Relaxed structures from a DFT study of interstitial Mo in Zn4SeS3 (P-43m)

They can include metastable forms and reference structures, such as a clean host or a free molecule. Learned potentials proposed many of the starting structures, and made any amorphous part.

A periodic cell (MoS18Se6Zn24, charge -4), relaxed in HSE06 with forces of up to 0.12 eV/Å left:
49
Lattice="-5.4591 -5.4591 5.4591 -5.4591 5.4591 5.4591 -5.4591 0 -10.9182" pbc="T T T"
Zn -6.916 1.481 -6.968
Zn -9.562 -1.475 -6.723
S -8.58 -3.342 -5.952
Se -5.36 0.245 -5.62
S -8.304 2.674 -5.564
Se -10.967 -0.003 -5.385
Zn -6.78 -1.188 -4.264
Zn -9.629 -3.912 -3.969
Zn -9.552 1.445 -4.011
S -8.109 0.209 -2.778
S -10.885 2.867 -2.761
S -11.055 -2.616 -2.741
S -2.749 0.06 -2.647
Zn -8.393 -2.185 -2.311
Zn -6.887 1.577 -1.422
Zn -9.383 4.185 -1.413
Zn -4.143 -1.36 -1.278
Zn -11.604 2.254 -0.7
Se -10.773 -0.062 -0.128
S -8.244 2.745 -0.048
S -8.115 -2.729 0.078
Se -0.144 -0.046 0.06
Se -5.566 0.076 0.052
Zn -12.244 -1.439 1.114
Zn -9.466 -3.984 1.428
Zn -6.961 -1.359 1.436
Zn -1.524 -1.412 1.455
Zn -4.167 1.386 1.506
Zn -7.077 3.993 1.451
Mo -12.413 1.809 1.605
Zn -10.146 0.813 2.101
S -10.366 3.182 2.308
S -13.736 -0.229 2.363
S -10.889 -2.669 2.705
S -5.55 -2.677 2.748
S -2.838 -0.036 2.804
S -5.596 2.718 2.798
S -8.201 -0.072 2.939
Zn -12.124 1.32 4.018
Zn -6.855 -4.053 4.091
Zn -9.602 -1.455 4.205
Zn -6.936 1.423 4.189
S -8.271 -2.827 5.513
Se -10.982 -0.083 5.636
S -8.318 2.691 5.581
Zn -7.013 -1.401 6.87
Zn -9.587 1.324 7.039
S -8.236 -0.066 8.21
Zn -9.601 -1.333 9.517

A periodic cell (MoS18Se6Zn24, charge +6), relaxed in HSE06 with forces of up to 0.20 eV/Å left:
49
Lattice="-5.4591 -5.4591 5.4591 -5.4591 5.4591 5.4591 -5.4591 0 -10.9182" pbc="T T T"
Zn -6.963 1.394 -6.874
Se -5.419 0.098 -5.511
S -8.254 2.722 -5.492
S -8.109 -2.792 -5.354
Se -10.915 -0.042 -5.417
Zn -9.551 1.395 -4.116
Zn -9.985 -4.016 -4.046
Zn -6.879 -0.977 -4.039
Zn -4.065 1.382 -3.959
S -10.897 2.763 -2.777
S -11.045 -2.632 -2.659
S -2.692 0.016 -2.747
S -8.259 0.102 -2.651
S -5.435 2.721 -2.668
Zn -12.345 1.366 -1.807
Zn -9.319 -1.615 -1.629
Zn -6.799 1.4 -1.351
Zn -3.693 -1.091 -1.069
Zn -9.811 3.734 -1.075
Zn -6.891 -4.02 -0.939
Se -10.959 0.048 0.041
Se -5.483 -0.03 0.012
S -8.108 2.776 0.014
S -8.299 -2.642 0.099
Zn -12.312 -1.777 1.387
Zn -6.834 -1.387 1.444
Zn -1.431 -1.375 1.382
Mo -12.307 1.389 1.387
Zn -9.106 1.378 1.439
Zn -4.084 1.438 1.37
Zn -6.781 4.084 1.494
S -5.479 -2.763 2.703
S -2.718 0.025 2.676
S -13.579 0.123 2.658
S -11.038 2.667 2.662
S -5.45 2.701 2.741
S -8.13 -0.034 2.82
Zn -4.374 -1.086 3.702
Zn -4.102 4.045 4.022
Zn -6.876 -4.006 4.056
Zn -9.485 -1.408 4.083
Zn -6.794 1.42 4.105
S -8.215 -2.75 5.439
Se -5.498 5.426 5.4
Se -10.874 -0.04 5.481
S -8.145 2.69 5.487
Zn -6.965 -1.388 6.78
Zn -9.539 1.445 6.835
S -8.278 -0.037 8.139

A periodic cell (MoS18Se6Zn24, charge -3, net moment 1 μB), relaxed in HSE06:
49
Lattice="-5.4591 -5.4591 5.4591 -5.4591 5.4591 5.4591 -5.4591 0 -10.9182" pbc="T T T"
Zn -6.869 1.45 -6.972
S -8.258 -2.805 -5.789
Se -5.509 0.064 -5.572
S -8.222 2.7 -5.565
Se -10.904 -5.404 -5.438
Se -10.925 0.026 -5.42
Zn -9.527 1.504 -4.054
Zn -9.53 -3.88 -3.989
Zn -6.98 -1.185 -4.047
Zn -4.094 1.328 -4.045
S -10.956 2.773 -2.754
S -11.006 -2.617 -2.724
S -2.686 0.063 -2.66
S -8.249 0.21 -2.689
Zn -8.438 -2.278 -2.158
Zn -4.114 -1.346 -1.386
Zn -12.225 1.314 -1.438
Zn -6.884 1.553 -1.432
Zn -9.483 4.027 -1.344
Se -10.813 0.017 -0.048
Se -5.544 0.035 -0.005
S -8.189 2.704 -0.009
S -8.178 -2.796 0.157
Zn -12.233 -1.427 1.228
Zn -6.934 -1.38 1.396
Zn -1.398 -1.356 1.391
Zn -4.148 1.409 1.401
Zn -7.023 3.981 1.449
Mo -12.391 1.743 1.738
S -10.371 3.209 2.192
Zn -10.138 0.851 2.309
S -13.76 -0.285 2.491
S -10.872 -2.714 2.7
S -5.484 -2.661 2.723
S -2.775 0.036 2.666
S -5.517 2.721 2.779
S -8.142 -0.071 2.902
Zn -4.089 -1.315 4.022
Zn -6.813 -4.025 4.069
Zn -9.562 -1.455 4.146
Zn -12.156 1.256 4.145
Zn -6.889 1.433 4.147
S -8.209 -2.778 5.484
S -8.242 2.763 5.502
Se -10.892 -0.116 5.675
Zn -6.907 -1.4 6.844
Zn -9.532 1.427 6.933
S -8.215 -0.022 8.167
Zn -9.551 -1.366 9.525

A periodic cell (MoS18Se6Zn24, charge +5, net moment 1 μB), relaxed in HSE06 with forces of up to 0.20 eV/Å left:
49
Lattice="-5.4591 -5.4591 5.4591 -5.4591 5.4591 5.4591 -5.4591 0 -10.9182" pbc="T T T"
Zn -6.95 1.398 -6.866
Se -5.427 0.09 -5.499
S -8.245 2.722 -5.479
S -8.132 -2.77 -5.377
Se -10.925 -0.03 -5.417
Zn -9.547 1.399 -4.107
Zn -9.906 -4.035 -4.045
Zn -6.87 -1.04 -4.034
S -10.908 2.754 -2.766
S -11.031 -2.654 -2.676
S -2.695 0.021 -2.748
S -8.249 0.093 -2.664
S -5.438 2.72 -2.684
Zn -12.341 1.366 -1.728
Zn -9.344 -1.595 -1.612
Zn -6.808 1.405 -1.361
Zn -3.724 -1.109 -1.094
Zn -9.781 3.762 -1.099
Zn -6.878 -4.023 -1.016
Se -10.924 0.029 0.023
Se -5.483 -0.017 0.015
S -8.111 2.765 0.022
S -8.277 -2.657 0.079
Zn -12.311 -1.707 1.389
Zn -6.843 -1.387 1.435
Zn -1.428 -1.379 1.388
Mo -12.327 1.38 1.384
Zn -9.184 1.378 1.435
Zn -4.084 1.443 1.375
Zn -9.523 -4.07 1.481
Zn -6.792 4.081 1.481
S -5.48 -2.759 2.703
S -2.719 0.03 2.68
S -13.606 0.094 2.688
S -11.023 2.672 2.673
S -5.451 2.711 2.745
S -8.136 -0.027 2.803
Zn -4.359 -1.099 3.725
Zn -4.097 4.052 4.038
Zn -6.875 -4.008 4.063
Zn -9.493 -1.401 4.074
Zn -6.806 1.42 4.095
S -8.216 -2.74 5.442
Se -5.504 5.43 5.41
Se -10.879 -0.032 5.482
S -8.152 2.693 5.487
Zn -6.951 -1.394 6.796
Zn -9.532 1.434 6.844
S -8.261 -0.029 8.153

A periodic cell (MoS18Se6Zn24, charge -1, net moment 1 μB), relaxed in HSE06:
49
Lattice="-5.4591 -5.4591 5.4591 -5.4591 5.4591 5.4591 -5.4591 0 -10.9182" pbc="T T T"
Zn -6.869 -1.361 -9.504
Zn -6.879 1.387 -6.885
S -8.256 -2.88 -5.692
S -8.217 2.712 -5.529
Se -10.914 0.003 -5.433
Se -5.529 -0.001 -5.428
Zn -9.56 1.503 -4.077
Zn -9.625 -4.01 -4.004
Zn -4.114 1.357 -3.998
Zn -7.047 -1.151 -3.933
S -11.02 -2.691 -2.704
S -2.706 0.02 -2.707
S -10.965 2.765 -2.738
S -8.349 0.236 -2.608
Zn -8.666 -2.185 -2.187
Zn -12.291 1.31 -1.51
Zn -6.845 1.461 -1.396
Zn -3.981 -1.361 -1.33
Zn -9.589 4.031 -1.336
Zn -7.035 -3.95 -1.156
Se -5.487 -0.013 -0.01
Se -0.025 0.008 -0.009
S -8.122 2.788 -0.012
Se -10.959 0.058 0.069
S -8.347 -2.627 0.212
Zn -12.307 -1.489 1.344
Zn -9.285 1.284 1.309
Zn -6.826 -1.434 1.436
Zn -4.089 1.404 1.378
Zn -6.846 4.09 1.428
Mo -12.431 1.802 1.803
S -13.744 -0.229 2.616
S -10.912 -2.724 2.748
S -5.434 -2.746 2.73
S -2.77 0.011 2.711
S -10.472 2.657 2.687
S -5.467 2.729 2.731
S -8.093 -0.045 2.785
Zn -9.549 -1.356 4.039
Zn -6.853 -4.034 4.06
Zn -4.086 -1.375 4.058
Zn -6.84 1.413 4.09
S -8.233 -2.729 5.424
Se -10.957 0.031 5.45
S -8.157 2.723 5.504
Zn -6.887 -1.433 6.819
Zn -9.524 1.389 6.848
S -8.22 -0.052 8.119
Zn -9.533 -1.376 9.512

A periodic cell (MoS18Se6Zn24, charge +4, net moment 2 μB), relaxed in DD-RSH-CAM with forces of up to 0.12 eV/Å left:
49
Lattice="-5.4591 -5.4591 5.4591 -5.4591 5.4591 5.4591 -5.4591 0 -10.9182" pbc="T T T"
S -8.178 0 -8.167
Zn -6.886 1.38 -6.833
S -8.19 -2.861 -5.461
Se -10.904 0.011 -5.452
Se -5.471 0.009 -5.467
S -8.187 2.911 -5.463
Zn -9.49 1.38 -4.085
Zn -6.813 -1.399 -4.025
Zn -3.985 1.306 -4.042
Zn -9.717 -3.785 -3.845
S -10.785 2.889 -2.892
S -8.195 0.002 -2.752
S -5.443 -2.715 -2.735
S -2.664 -0.043 -2.676
S -11.045 -2.572 -2.571
S -5.32 2.571 -2.589
S -13.696 0.04 -2.525
Zn -12.112 1.685 -1.615
Zn -6.779 -3.996 -1.372
Zn -9.44 -1.384 -1.37
Zn -4.03 -1.417 -1.38
Zn -9.497 4.123 -1.404
Zn -6.863 1.324 -1.338
S -8.226 2.732 -0.076
S -8.214 -2.769 -0.007
Se -5.458 -0.076 0
Mo -13.645 0.02 -0.009
Se -11.043 0.046 0.002
Se -16.26 0.052 -0.006
Zn -4.05 1.324 1.339
Zn -6.916 4.061 1.341
Zn -6.886 -1.415 1.381
Zn -1.465 -1.376 1.364
Zn -9.473 1.491 1.442
Zn -12.064 -1.643 1.607
S -13.599 0.047 2.525
S -5.599 2.572 2.589
S -5.474 -2.711 2.73
S -8.255 -0.043 2.675
Zn -4.317 3.81 3.861
Zn -6.894 -3.971 4.016
Zn -4.105 -1.397 4.021
Zn -6.934 1.305 4.043
Zn -9.464 -1.4 4.118
S -8.151 -2.729 5.53
Se -10.918 -0.024 5.459
S -8.159 2.692 5.467
Zn -9.599 1.468 6.827
Zn -6.879 -1.341 6.859

A periodic cell (MoS18Se6Zn24, charge +3, net moment 3 μB), relaxed in DD-RSH-CAM:
49
Lattice="-5.4591 -5.4591 5.4591 -5.4591 5.4591 5.4591 -5.4591 0 -10.9182" pbc="T T T"
S -8.187 -0.004 -8.154
Zn -6.894 1.397 -6.829
S -8.188 -2.869 -5.461
Se -5.477 0.003 -5.475
S -8.187 2.909 -5.461
Se -10.899 0.005 -5.445
Zn -9.481 1.396 -4.091
Zn -6.82 -1.416 -4.038
Zn -9.744 -3.848 -3.856
S -10.796 2.873 -2.875
S -8.187 -0.002 -2.765
S -5.437 -2.707 -2.727
S -2.677 -0.034 -2.699
S -11.036 -2.588 -2.589
S -13.693 0.041 -2.572
S -5.324 2.581 -2.602
Zn -12.089 1.618 -1.605
Zn -6.79 -4.005 -1.388
Zn -9.464 -1.366 -1.377
Zn -4.03 -1.408 -1.384
Zn -6.866 1.329 -1.351
Zn -9.488 4.125 -1.415
S -8.227 2.726 -0.068
S -8.211 -2.756 -0.019
Se -5.458 -0.064 0
Se -16.316 0.042 -0.013
Mo -13.645 0.013 -0.004
Se -10.977 0.043 0.009
Zn -6.911 4.057 1.338
Zn -9.453 -4.143 1.394
Zn -6.888 -1.408 1.384
Zn -1.452 -1.365 1.374
Zn -4.049 1.328 1.351
Zn -9.494 1.468 1.44
Zn -12.046 -1.585 1.605
S -13.598 0.041 2.57
S -5.592 2.58 2.599
S -5.48 -2.707 2.725
S -8.241 -0.033 2.697
Zn -4.331 3.872 3.854
Zn -6.882 -3.992 4.018
Zn -4.098 -1.416 4.038
Zn -9.466 -1.402 4.12
Zn -6.923 1.317 4.063
S -8.15 -2.733 5.524
Se -10.918 -0.014 5.459
S -8.164 2.703 5.477
Zn -9.585 1.454 6.846
Zn -6.887 -1.335 6.872

A periodic cell (MoS18Se6Zn24, charge +2, net moment 2 μB), relaxed in DD-RSH-CAM:
49
Lattice="-5.4591 -5.4591 5.4591 -5.4591 5.4591 5.4591 -5.4591 0 -10.9182" pbc="T T T"
S -8.175 0.004 -8.177
Zn -6.9 1.413 -6.827
S -8.187 -2.794 -5.462
Se -5.478 0.007 -5.472
S -8.187 2.878 -5.46
Se -10.897 0.008 -5.449
Zn -9.474 1.412 -4.092
Zn -6.844 -1.404 -4.04
Zn -9.666 -3.858 -3.893
S -10.821 2.837 -2.837
S -5.453 -2.706 -2.723
S -8.2 0.004 -2.742
S -2.68 -0.026 -2.707
S -11.011 -2.623 -2.626
S -13.688 0.02 -2.622
S -5.346 2.596 -2.61
Zn -12.17 1.603 -1.572
Zn -6.829 -4.023 -1.404
Zn -9.495 -1.37 -1.373
Zn -4.034 -1.408 -1.394
Zn -9.49 4.116 -1.414
Zn -6.875 1.339 -1.345
S -8.211 -2.745 -0.009
Se -5.458 -0.059 0
Se -16.314 0.02 -0.023
Mo -13.647 0.018 -0.002
Se -10.981 0.021 0.02
S -8.23 2.723 -0.042
Zn -4.041 1.339 1.344
Zn -6.899 4.06 1.342
Zn -9.467 -4.129 1.394
Zn -6.883 -1.408 1.393
Zn -1.422 -1.37 1.373
Zn -9.527 1.446 1.432
Zn -12.114 -1.577 1.608
S -13.606 0.019 2.621
S -5.57 2.596 2.607
S -5.464 -2.705 2.721
S -8.237 -0.026 2.705
Zn -4.262 3.877 3.854
Zn -6.85 -4.012 4.025
Zn -4.073 -1.404 4.038
Zn -9.477 -1.399 4.116
Zn -6.909 1.331 4.063
S -8.145 -2.735 5.499
Se -10.917 0.003 5.458
S -8.164 2.715 5.467
Zn -6.885 -1.342 6.872
Zn -9.546 1.437 6.861

A periodic cell (MoS18Se6Zn24, charge +1, net moment 1 μB), relaxed in DD-RSH-CAM:
49
Lattice="-5.4591 -5.4591 5.4591 -5.4591 5.4591 5.4591 -5.4591 0 -10.9182" pbc="T T T"
S -8.188 -0.01 -8.179
Zn -6.881 1.385 -6.837
S -8.173 -2.774 -5.473
Se -5.446 -0.009 -5.479
S -8.176 2.784 -5.465
Se -10.93 -0.008 -5.441
Zn -6.846 -1.41 -4.065
Zn -9.479 1.386 -4.097
Zn -9.66 -3.892 -3.96
S -10.817 2.825 -2.837
S -5.446 -2.703 -2.731
S -8.191 -0.01 -2.739
S -2.692 -0.014 -2.709
S -10.993 -2.653 -2.649
S -13.673 0.038 -2.609
S -5.367 2.631 -2.647
Zn -12.157 1.606 -1.529
Zn -6.836 -4.028 -1.422
Zn -9.511 -1.378 -1.368
Zn -4.037 -1.406 -1.394
Zn -6.868 1.353 -1.369
Zn -9.458 4.114 -1.441
S -8.197 -2.741 -0.01
Mo -13.652 0.006 0.003
Se -10.961 0.031 -0.001
Se -5.457 -0.041 -0.001
S -8.201 2.734 -0.037
Zn -9.472 -4.114 1.388
Zn -6.879 -1.402 1.394
Zn -1.422 -1.381 1.365
Zn -9.534 1.443 1.397
Zn -4.047 1.354 1.368
Zn -6.879 4.069 1.362
Zn -12.154 -1.572 1.52
S -13.592 0.028 2.637
S -5.473 -2.702 2.731
S -8.232 -0.01 2.701
S -5.541 2.634 2.651
Zn -4.234 3.895 3.964
Zn -6.865 -4.005 4.05
Zn -9.497 -1.383 4.1
Zn -4.072 -1.411 4.065
Zn -6.904 1.346 4.065
Se -5.465 -5.431 5.441
S -8.178 -2.714 5.5
Se -10.916 0.018 5.465
S -8.186 2.706 5.47
Zn -6.912 -1.345 6.909
Zn -9.534 1.421 6.9

A periodic cell (MoS18Se6Zn24), relaxed in DD-RSH-CAM:
49
Lattice="-5.4591 -5.4591 5.4591 -5.4591 5.4591 5.4591 -5.4591 0 -10.9182" pbc="T T T"
S -8.198 -0.005 -8.173
Zn -9.518 -1.427 -6.841
Zn -6.896 1.41 -6.829
S -8.185 -2.769 -5.465
Se -5.46 -0.005 -5.477
S -8.185 2.778 -5.456
Se -10.916 -0.006 -5.445
Zn -6.858 -1.428 -4.082
Zn -9.479 1.408 -4.09
Zn -9.655 -3.954 -3.963
S -10.853 2.794 -2.799
S -10.977 -2.667 -2.663
S -5.448 -2.711 -2.729
S -13.678 0.023 -2.682
S -8.178 -0.007 -2.747
S -2.711 -0.006 -2.731
S -5.39 2.659 -2.668
Zn -12.182 1.508 -1.507
Zn -6.85 -4.05 -1.43
Zn -9.505 -1.375 -1.383
Zn -4.046 -1.399 -1.403
Zn -6.872 1.368 -1.382
Zn -9.478 4.107 -1.434
S -8.185 -2.736 -0.009
Mo -13.649 0.007 -0.002
Se -10.893 0.022 0.008
Se -5.456 -0.022 0
Se -0.029 0.015 -0.014
S -8.198 2.734 -0.026
Zn -9.495 -4.092 1.374
Zn -6.872 -1.398 1.399
Zn -1.414 -1.377 1.384
Zn -9.521 1.424 1.409
Zn -4.043 1.371 1.379
Zn -6.875 4.07 1.362
Zn -12.169 -1.492 1.502
S -5.471 -2.708 2.726
S -13.614 0.018 2.682
S -8.204 -0.005 2.73
S -5.524 2.66 2.666
Zn -6.855 -4.034 4.049
Zn -4.206 3.958 3.966
Zn -9.5 -1.39 4.095
Zn -6.881 1.369 4.083
S -8.175 -2.721 5.483
Se -10.916 0.017 5.459
S -8.193 2.724 5.465
Zn -6.897 -1.349 6.896
Zn -9.525 1.411 6.89

A periodic cell (MoS18Se6Zn24, charge -1, net moment 3 μB), relaxed in DD-RSH-CAM:
49
Lattice="-5.4591 -5.4591 5.4591 -5.4591 5.4591 5.4591 -5.4591 0 -10.9182" pbc="T T T"
Zn -6.872 1.465 -6.862
S -8.465 -3.02 -5.782
Se -5.444 0.098 -5.479
S -8.207 2.77 -5.478
Se -10.894 0.022 -5.43
Zn -9.565 1.531 -4.057
Zn -9.667 -4.124 -3.987
Zn -6.94 -1.024 -3.971
S -10.972 -2.682 -2.714
S -2.737 0.04 -2.713
S -10.999 2.766 -2.708
S -8.312 0.297 -2.597
Zn -8.633 -2.112 -2.297
Zn -12.308 1.268 -1.503
Zn -4.011 -1.343 -1.346
Zn -6.856 1.534 -1.343
Zn -9.588 3.985 -1.309
Zn -6.957 -4.117 -1.247
S -8.239 -2.673 0.047
Se -10.887 -0.011 -0.025
Se -5.475 0.034 -0.013
S -8.196 2.763 0.104
Zn -9.52 -4.004 1.419
Zn -12.287 -1.391 1.369
Zn -6.832 -1.426 1.365
Zn -1.462 -1.388 1.437
Zn -9.422 1.278 1.402
Zn -4.078 1.424 1.391
Mo -12.413 1.947 1.502
Zn -6.869 4.058 1.492
S -10.902 -2.69 2.746
S -5.463 -2.735 2.699
S -2.751 0.053 2.735
S -13.689 -0.153 2.763
S -8.094 -0.07 2.765
S -5.469 2.707 2.767
S -10.601 2.437 3.031
Zn -4.102 -1.342 4.011
Zn -6.835 -4.046 4.059
Zn -9.513 -1.374 4.063
Zn -6.868 1.393 4.101
S -8.199 -2.747 5.432
Se -10.941 -0.069 5.516
S -8.188 2.719 5.505
Se -5.525 5.398 5.455
Zn -6.846 -1.441 6.802
Zn -9.54 1.377 6.851
S -8.212 -0.084 8.093
Zn -9.525 -1.38 9.506

A periodic cell (MoS18Se6Zn24, charge -2, net moment 2 μB), relaxed in DD-RSH-CAM:
49
Lattice="-5.4591 -5.4591 5.4591 -5.4591 5.4591 5.4591 -5.4591 0 -10.9182" pbc="T T T"
Zn -6.842 -1.365 -9.476
Zn -6.878 1.382 -6.882
S -8.252 -2.824 -5.764
Se -5.497 -0.005 -5.453
S -8.221 2.695 -5.527
Se -10.925 -5.427 -5.433
Se -10.916 0.009 -5.438
Zn -9.537 1.479 -4.055
Zn -9.62 -3.962 -3.967
Zn -6.962 -1.25 -3.964
Zn -4.078 1.343 -4.018
S -11.077 -2.646 -2.684
S -2.685 0.029 -2.68
S -10.957 2.73 -2.726
S -5.428 2.708 -2.714
S -8.286 0.194 -2.639
Zn -8.669 -2.216 -2.214
Zn -12.288 1.293 -1.472
Zn -14.988 -1.365 -1.377
Zn -6.856 1.464 -1.396
Zn -3.994 -1.357 -1.314
Zn -9.558 3.989 -1.33
Zn -6.965 -3.956 -1.237
Se -10.901 -0.02 0.005
Se -5.488 0.011 0.01
S -8.131 2.745 0.035
S -8.312 -2.639 0.189
Zn -12.275 -1.499 1.332
Zn -6.869 -1.394 1.433
Zn -9.415 1.321 1.364
Zn -4.094 1.44 1.38
Zn -6.864 4.089 1.432
Mo -12.535 1.697 1.728
S -13.727 -0.329 2.634
S -5.463 -2.711 2.716
S -2.769 0.038 2.683
S -10.539 2.776 2.687
S -8.133 -0.008 2.796
S -5.472 2.747 2.754
Zn -9.566 -1.351 4.036
Zn -4.079 -1.351 4.024
Zn -6.829 -4.023 4.075
Zn -6.857 1.425 4.104
S -8.237 -2.715 5.413
Se -10.949 0.031 5.469
S -8.154 2.739 5.531
Zn -6.91 -1.409 6.817
Zn -9.537 1.41 6.867
S -8.241 -0.04 8.13

A periodic cell (MoS18Se6Zn24, charge -4), relaxed in DD-RSH-CAM with forces of up to 0.23 eV/Å left:
49
Lattice="-5.4591 -5.4591 5.4591 -5.4591 5.4591 5.4591 -5.4591 0 -10.9182" pbc="T T T"
Zn -6.904 1.49 -6.974
Zn -9.556 -1.481 -6.717
S -8.58 -3.365 -5.96
Se -5.361 0.242 -5.625
S -8.3 2.676 -5.565
Se -10.959 0.001 -5.387
Zn -6.796 -1.198 -4.276
Zn -9.634 -3.932 -3.972
Zn -9.551 1.445 -4.01
S -8.105 0.203 -2.781
S -10.884 2.871 -2.768
S -11.026 -2.596 -2.729
S -13.663 -0.051 -2.695
S -2.755 0.061 -2.637
Zn -8.413 -2.176 -2.302
Zn -6.889 1.584 -1.423
Zn -9.38 4.176 -1.411
Zn -4.148 -1.359 -1.276
Zn -11.61 2.226 -0.712
Se -10.743 -0.071 -0.16
Se -5.569 0.087 0.05
S -8.275 2.712 -0.03
S -8.115 -2.738 0.07
Se -0.155 -0.045 0.065
Zn -12.234 -1.423 1.096
Zn -9.474 -3.99 1.431
Zn -6.965 -1.352 1.424
Zn -1.536 -1.416 1.459
Zn -4.17 1.39 1.515
Zn -7.102 3.98 1.455
Mo -12.414 1.798 1.601
Zn -10.132 0.816 2.074
S -10.39 3.183 2.309
S -13.732 -0.232 2.368
S -10.893 -2.65 2.7
S -5.55 -2.666 2.742
S -2.837 -0.031 2.813
S -5.592 2.735 2.804
S -8.19 -0.071 2.943
Zn -12.137 1.311 4.015
Zn -6.85 -4.042 4.091
Zn -9.602 -1.447 4.212
Zn -6.93 1.432 4.191
S -8.269 -2.826 5.521
S -8.329 2.684 5.582
Se -10.991 -0.089 5.653
Zn -6.999 -1.397 6.87
Zn -9.584 1.318 7.054
Zn -9.59 -1.315 9.522

A periodic cell (MoS18Se6Zn24, charge +6), relaxed in DD-RSH-CAM with forces of up to 0.20 eV/Å left:
49
Lattice="-5.4591 -5.4591 5.4591 -5.4591 5.4591 5.4591 -5.4591 0 -10.9182" pbc="T T T"
Zn -6.975 1.395 -6.879
Se -5.413 0.11 -5.527
S -8.256 2.725 -5.491
Se -10.89 -0.074 -5.402
S -8.097 -2.791 -5.34
Zn -9.552 1.402 -4.114
Zn -10.011 -3.996 -4.048
Zn -6.877 -0.938 -4.039
Zn -4.071 1.384 -3.957
S -5.594 -2.789 -2.803
S -2.699 0.002 -2.759
S -10.891 2.775 -2.781
S -5.437 2.723 -2.666
S -11.06 -2.615 -2.648
S -8.261 0.122 -2.637
Zn -12.342 1.373 -1.821
Zn -9.329 -1.596 -1.628
Zn -6.79 1.404 -1.336
Zn -3.698 -1.12 -1.088
Zn -9.792 3.751 -1.087
Zn -6.904 -4.004 -0.919
Se -5.486 -0.059 0.002
S -8.1 2.786 0.016
S -8.319 -2.623 0.109
Se -10.964 0.075 0.058
Zn -12.315 -1.768 1.39
Zn -1.428 -1.382 1.369
Mo -12.309 1.406 1.392
Zn -4.092 1.416 1.362
Zn -6.836 -1.399 1.455
Zn -9.084 1.389 1.454
Zn -6.766 4.078 1.496
S -13.573 0.15 2.644
S -5.476 -2.78 2.704
S -2.716 0.015 2.67
S -5.446 2.684 2.743
S -8.118 -0.036 2.83
Zn -4.361 -1.108 3.702
Zn -6.885 -4.023 4.048
Zn -4.1 4.041 4.019
Zn -9.484 -1.409 4.079
Zn -6.768 1.397 4.125
S -8.224 -2.766 5.434
Se -5.495 5.427 5.395
Se -10.88 -0.041 5.469
S -8.139 2.673 5.482
Zn -6.981 -1.398 6.775
Zn -9.54 1.432 6.828
S -8.28 -0.038 8.138

A periodic cell (MoS18Se6Zn24, charge -3, net moment 1 μB), relaxed in DD-RSH-CAM:
49
Lattice="-5.4591 -5.4591 5.4591 -5.4591 5.4591 5.4591 -5.4591 0 -10.9182" pbc="T T T"
Zn -6.864 1.461 -6.981
S -8.247 -2.797 -5.786
Se -5.516 0.066 -5.584
S -8.214 2.707 -5.56
Se -10.906 -5.4 -5.437
Se -10.921 0.033 -5.414
Zn -6.993 -1.192 -4.073
Zn -9.534 -3.882 -4
Zn -4.105 1.313 -4.042
Zn -9.523 1.509 -4.049
S -10.961 2.774 -2.752
S -10.982 -2.594 -2.71
S -2.687 0.063 -2.653
S -8.256 0.193 -2.686
Zn -8.453 -2.267 -2.148
Zn -4.123 -1.349 -1.396
Zn -12.205 1.303 -1.422
Zn -6.886 1.548 -1.435
Zn -9.485 4.011 -1.334
Se -10.767 0.001 -0.056
Se -5.548 0.033 -0.011
S -8.204 2.67 0.008
S -8.176 -2.819 0.154
Zn -12.225 -1.408 1.228
Zn -6.94 -1.379 1.387
Zn -1.403 -1.356 1.39
Zn -4.156 1.412 1.399
Zn -7.039 3.969 1.454
Mo -12.395 1.729 1.724
S -10.388 3.225 2.167
Zn -10.124 0.867 2.285
S -13.777 -0.278 2.497
S -10.874 -2.708 2.699
S -5.483 -2.651 2.721
S -2.774 0.045 2.662
S -5.516 2.725 2.784
S -8.131 -0.072 2.905
Zn -4.086 -1.307 4.026
Zn -6.809 -4.016 4.068
Zn -12.166 1.235 4.135
Zn -9.562 -1.45 4.151
Zn -6.889 1.437 4.151
S -8.204 -2.776 5.49
S -8.252 2.765 5.5
Se -10.895 -0.126 5.691
Zn -6.899 -1.396 6.848
Zn -9.533 1.427 6.941
S -8.204 -0.015 8.179
Zn -9.548 -1.361 9.528

A periodic cell (MoS18Se6Zn24, charge +5, net moment 1 μB), relaxed in DD-RSH-CAM with forces of up to 0.48 eV/Å left:
49
Lattice="-5.4591 -5.4591 5.4591 -5.4591 5.4591 5.4591 -5.4591 0 -10.9182" pbc="T T T"
Zn -6.957 1.4 -6.868
Se -5.419 0.098 -5.513
S -8.249 2.724 -5.479
S -8.124 -2.764 -5.37
Se -10.904 -0.053 -5.407
Zn -9.548 1.403 -4.102
Zn -9.929 -4.023 -4.045
Zn -6.863 -1.01 -4.033
S -5.569 -2.782 -2.793
S -2.703 0.009 -2.758
S -10.901 2.768 -2.77
S -11.044 -2.639 -2.67
S -8.251 0.104 -2.654
S -5.439 2.722 -2.678
Zn -12.336 1.371 -1.743
Zn -9.367 -1.566 -1.598
Zn -6.803 1.407 -1.351
Zn -3.734 -1.137 -1.113
Zn -9.754 3.784 -1.117
Zn -6.888 -4.008 -0.999
Se -5.484 -0.041 0.006
Se -10.945 0.062 0.049
S -8.101 2.776 0.024
S -8.292 -2.638 0.087
Zn -12.308 -1.706 1.387
Zn -6.839 -1.396 1.446
Zn -1.43 -1.388 1.377
Mo -12.326 1.388 1.378
Zn -9.172 1.386 1.441
Zn -4.087 1.422 1.368
Zn -9.526 -4.066 1.483
Zn -6.777 4.078 1.483
S -5.476 -2.773 2.708
S -2.716 0.019 2.68
S -13.605 0.109 2.677
S -5.445 2.694 2.746
S -8.125 -0.026 2.809
Zn -4.34 -1.124 3.738
Zn -4.096 4.047 4.036
Zn -6.882 -4.024 4.056
Zn -9.49 -1.401 4.07
Zn -6.789 1.401 4.108
S -8.222 -2.754 5.437
Se -5.506 5.429 5.408
Se -10.884 -0.031 5.47
S -8.153 2.677 5.482
Zn -6.965 -1.398 6.791
Zn -9.536 1.421 6.84
S -8.264 -0.031 8.153
